DFT results

C8H4N2 (P21/c) (at 4.5 GPa) was studied in DFT-LDA, where its computed band gap Eg equals 2.72 eV. Cr2GaC MAX phase (under biaxial strain of -1% in the (0001) plane) was studied in DFT (PBEsol), where its computed band gap Eg equals 0.00 eV. Experiment gives unstrained Cr2GaC (Cr2AlC type, P63/mmc) a band gap of 0 eV (a metal, no gap). triclinic Li2MgI4 (#2) was studied in r2SCAN meta-GGA, where its computed band gap Eg equals 3.09 eV. Within BEEF-vdW, orthorhombic YbFeO3 (Pnma) (remark: 4f levels left out) is found to have a computed band gap Eg of 0.00 eV. Measurements on YbFeO3 (Pnma) find an optical gap of 2.1 eV (orthorhombic). Within HSE06 hybrid DFT, hexagonal CaPt6B2 (#191) (under 4.5 GPa pressure) is found to have a computed band gap Eg of 0.00 eV. Cs3SF (Pm-3m) (on the lattice of Rb3SF) was studied in HSE06 hybrid DFT, where its computed band gap Eg equals 3.54 eV. Within HSE12s, tetragonal Ba6SiGeO2 (#121) (uniaxial strain ∥ [110]: +1.5%) is found to have a computed band gap Eg of 0.24 eV. rhombohedral Al4B3P3As4 (#160) (uniaxial strain ∥ [0001]: +0.75%) was studied in AK13, where its computed band gap Eg equals 0.89 eV. tetragonal Sn4NO (#109) was studied in HSE06 hybrid DFT, where its computed band gap Eg equals 0.00 eV. Within PBEsol0, C14H24Ge2 (C2/m) is found to have a computed band gap Eg of 6.46 eV. Within HSE06 hybrid DFT, monoclinic Zn4AtI7 (#8) is found to have a computed band gap Eg of 2.41 eV. Within DFT-LDA, orthorhombic Al4N2AsSb (#25) (+2% biaxial (100) strain at constant perpendicular cell length) is found to have a computed band gap Eg of 0.00 eV. Within HSE06 hybrid DFT, Ti5Al2C3 MAX phase (under biaxial strain of +1% in the (11-20) plane) is found to have a computed band gap Eg of 0.00 eV. orthorhombic MoWGe4 (#65) (under 4 GPa pressure) was studied in DFT (PBEsol), where its computed band gap Eg equals 0.00 eV. Within TASK, Pd2Ge2TeSe (P21) is found to have a computed band gap Eg of 0.00 eV. tetragonal Rb2AuBr7 (#139) was studied in evGW0@PBEsol, where its computed band gap Eg equals 3.02 eV.